Q: What does HSE06 give for Al3P2As(11-20) in P3m1 (slab thickness = 9.8 Å)?
A: The VBM depth below vacuum is 6.0 eV.

Q: What does LDA give for a (100) slab of SiO2 (approximately 8 Å thick, with S on the outermost O sites)?
A: The VBM depth below vacuum is 6.7 eV.

Task: estimate the PBEsol result for the (110) surface of chalcopyrite ZnSnAs2 in I-42d (4.1 Å film).
Answer: VBM depth below vacuum 5.1 eV

Task: estimate the PBEsol result for Rb2PdC2(11-20) in P-3m1 (slab thickness = 10.7 Å).
Answer: VBM depth below vacuum 2.4 eV

Q: What does PBEsol give for the (100) surface of ZrO2 in P42/nmc (3.6 Å film)?
A: The VBM depth below vacuum is 6.3 eV.

Q: What does r2SCAN+D4 give for a nanosheet of In3GaTe2Se2 in Cm (layer count 1) (remark: doubtful)?
A: The VBM depth below vacuum is 5.8 eV.

Task: estimate the PBEsol result for In2Al3P5(100) in Imm2 (slab thickness = 4.0 Å).
Answer: VBM depth below vacuum 5.8 eV

Q: What does PBEsol give for the (10-10) surface of MgZnSe2 in P63mc (3.5 Å film)?
A: The VBM depth below vacuum is 6.0 eV.

Task: estimate the BLYP result for the (0001) surface of GaAlO3 in R-3 (17.7 Å film).
Answer: VBM depth below vacuum 6.5 eV

Q: What does r2SCAN give for a nanosheet of AlIn3Se4 (remark: doubtful)?
A: The VBM depth below vacuum is 5.7 eV.

Q: What does r2SCAN give for the (111) surface of C in Fd-3m (4.1 Å film, hydrogen-capped)?
A: The VBM depth below vacuum is 4.2 eV.

Task: estimate the r2SCAN result for the (11-20) surface of CaTiO2Te in P3m1 (3.7 Å film).
Answer: VBM depth below vacuum 5.0 eV

Task: estimate the PBE+D3(BJ) result for a nanosheet of InGaSe2 in R3m (2 ML) (remark: doubtful).
Answer: VBM depth below vacuum 5.7 eV

As measured, BaTe (cubic, Fm-3m) has an ionisation energy of 4.8 eV (298 K, photoelectric threshold).
Q: What does PBE+D3 give for B1 BaTe(110) (slab thickness = 10.0 Å)?
A: The VBM depth below vacuum is 3.5 eV.

Q: What does r2SCAN give for the (100) surface of Pb3Sn2SeTe4 in I4mm (8.9 Å film)?
A: The VBM depth below vacuum is 4.6 eV.

Task: estimate the revPBE+D3(BJ) result for a nanosheet of GeP in C2/m (layer count 1) (remark: doubtful: the result may owe much to the strain of another method's geometry).
Answer: VBM depth below vacuum 5.6 eV